Calculations on CaAu2Si (R-3m) (on the lattice of CaCu2Si) with PBEsol yield a calculated band-gap energy of 0.00 eV.
With HSE06, we obtain for ScO2 (C2/m) a calculated band-gap energy of 5.31 eV.